DFT results

monoclinic HfO2 (P21/c), C on O's site next to W on Hf's site, charge +2, on the O site with 3 Hf at 2.04 to 2.14 Å
functional: DFT-r2SCAN
remark: such values missed their lab check
initial-state O 1s core-level binding energy shift relative to the pristine crystal for an atom 1.6 Å from the defect center: 2.78 eV
initial-state O 1s core-level binding-energy shift relative to the perfect crystal (single atom 2.2 Å from the defect center, lower value of the 2 inequivalent sites at that distance): 0.71 eV
O 1s BE(defective) − BE(pristine), initial state only, single atom, higher-valued of 2 kinds of site at 2.2 Å from the defect centre: 1.14 eV
initial-state O 1s core-level binding energy shift relative to the pristine crystal for an atom 2.3 Å from the defect center: 0.86 eV
initial-state O 1s core-level binding energy shift relative to the pristine crystal for an atom 2.8 Å from the defect center: 0.98 eV
initial-state O 1s core-level binding energy shift relative to the pristine crystal for an atom 2.9 Å from the defect center: 0.73 eV

HfSiO₄ (I4₁/amd, no. 141), nearest-neighbor Si_Hf–N_O pair, q = -1
functional: DFT-r2SCAN
remark: such values missed their lab check
O 1s BE(defective) − BE(pristine), initial state only, single atom, higher-valued of 2 kinds of site at 3.3 Å from the defect centre: -0.39 eV
initial-state O 1s BE shift vs. the perfect crystal (avg. of 2 atoms, 3.6 Å from defect center): -0.42 eV

beta-Ga2O3 (C2/m), Hg on Ga's site, charge -1, on the Ga site with 6 O at 1.94 to 2.07 Å
functional: DFT-r2SCAN
remark: such values missed their lab check
initial-state O 1s core-level binding-energy shift relative to the perfect crystal (single atom 2.2 Å from the defect center, lower value of the 2 inequivalent sites at that distance): -0.81 eV
average initial-state O 1s core-level shift (CLS, binding-energy scale) from pristine bulk for 2 atoms in the shell 2.2 Å from the defect center, higher in value of the shell's 2 environments: -0.67 eV
initial-state O 1s core-level binding energy shift relative to the pristine crystal for an atom 2.3 Å from the defect center: -0.67 eV
initial-state O 1s BE shift vs. the perfect crystal (avg. of 2 atoms, 2.4 Å from defect center): -0.71 eV
initial-state O 1s core-level binding energy shift relative to the pristine crystal for an atom 3.1 Å from the defect center: 0.01 eV

ZrSiO₄ (I4₁/amd, no. 141), nearest-neighbor Hᵢ–Y_Zr pair, q = 0
functional: DFT-r2SCAN
remark: such values missed their lab check
O 1s BE shift vs. the defect-free crystal in the initial-state approximation (single atom 3.0 Å from the defect centre, 3rd highest in value of 3 environments at this distance): -0.41 eV
O 1s BE shift vs. defect-free bulk in the initial-state approximation (single atom 3.0 Å from the defect centre, 2nd highest in value of 3 environments at this distance): 0.10 eV
initial-state ΔEB(O 1s), defective minus perfect crystal, for a single atom 3.0 Å from the defect centre (highest signed value of 3 site types there): 0.30 eV
initial-state O 1s core-level binding-energy shift relative to the perfect crystal (single atom 3.2 Å from the defect center, lower value of the 2 inequivalent sites at that distance): -0.32 eV
O 1s BE(defective) − BE(pristine), initial state only, single atom, higher-valued of 2 kinds of site at 3.2 Å from the defect centre: 0.16 eV
initial-state O 1s core-level binding energy shift relative to the pristine crystal for an atom 3.3 Å from the defect center: -0.46 eV

alpha-SnO (P4/nmm), Y on Sn's site next to a vacancy of Sn, charge -1
functional: DFT-r2SCAN
remark: such values missed their lab check
initial-state O 1s core-level binding energy shift relative to the pristine crystal for an atom 0.7 Å from the defect center: -0.90 eV
initial-state O 1s core-level binding energy shift relative to the pristine crystal for an atom 2.7 Å from the defect center: -0.80 eV
initial-state O 1s core-level binding energy shift relative to the pristine crystal for an atom 3.2 Å from the defect center: -0.43 eV
initial-state O 1s core-level binding energy shift relative to the pristine crystal for an atom 3.3 Å from the defect center: -0.30 eV
initial-state O 1s core-level binding-energy shift relative to the perfect crystal (single atom 3.4 Å from the defect center, lower value of the 2 inequivalent sites at that distance): -0.29 eV
O 1s BE(defective) − BE(pristine), initial state only, single atom, higher-valued of 2 kinds of site at 3.4 Å from the defect centre: -0.17 eV

hexagonal La2O3 (P-3m1), N on O's site next to Si on La's site, charge 0, on the O site with 4 La at 2.37 to 2.45 Å
functional: DFT-r2SCAN
remark: such values missed their lab check
initial-state O 1s core-level binding energy shift relative to the pristine crystal for an atom 2.1 Å from the defect center: 0.55 eV
initial-state O 1s BE shift vs. the perfect crystal (avg. of 2 atoms, 2.2 Å from defect center): 0.35 eV
initial-state O 1s BE shift vs. the perfect crystal (avg. of 2 atoms, 3.4 Å from defect center): -0.37 eV
initial-state O 1s core-level binding energy shift relative to the pristine crystal for an atom 3.5 Å from the defect center: 0.04 eV
initial-state O 1s core-level binding energy shift relative to the pristine crystal for an atom 3.6 Å from the defect center: 0.04 eV
initial-state O 1s core-level binding energy shift relative to the pristine crystal for an atom 4.1 Å from the defect center: 0.02 eV

rhombohedral perovskite LaAlO₃, nearest-neighbor N_O–Mg_Al pair, q = +2
functional: DFT-r2SCAN
remark: such values missed their lab check
initial-state O 1s core-level binding energy shift relative to the pristine crystal for an atom 2.3 Å from the defect center: -0.11 eV
initial-state O 1s core-level binding-energy shift relative to the perfect crystal (single atom 2.4 Å from the defect center, lower value of the 2 inequivalent sites at that distance): 0.02 eV
O 1s BE(defective) − BE(pristine), initial state only, single atom, higher-valued of 2 kinds of site at 2.4 Å from the defect centre: 2.83 eV
initial-state O 1s core-level binding energy shift relative to the pristine crystal for an atom 2.5 Å from the defect center: 0.09 eV
initial-state O 1s core-level binding energy shift relative to the pristine crystal for an atom 2.6 Å from the defect center: 0.07 eV
initial-state O 1s core-level binding energy shift relative to the pristine crystal for an atom 2.8 Å from the defect center: 2.77 eV

bixbyite Y₂O₃, nearest-neighbor N_O–Al_Y pair, defect charge +3, Y site with CN = 6, host d(Y–O) = 2.25–2.33 Å
functional: DFT-r2SCAN
remark: such values missed their lab check
initial-state O 1s core-level binding energy shift relative to the pristine crystal for an atom 3.9 Å from the defect center: 0.88 eV
initial-state O 1s core-level binding energy shift relative to the pristine crystal for an atom 4.1 Å from the defect center: 0.92 eV